clean α-Al<sub>2</sub>O<sub>3</sub>(0001) surface, ordered monolayer of the carboxylic acid C19H38O2 (R-COOH → RCOO* + H*, R = octadecyl, H* on a surface anion); r2SCAN+rVV10 on rev-vdW-DF2 geometries (remark: not checked against measurements; a small difference, which magnifies errors; at one density or more, a surface atom has sunk, which raises the work function, and another form may be as low); reaction energy per added molecule (on going from 2.56 to 3.41 per nm², negative if favourable) -4.7 eV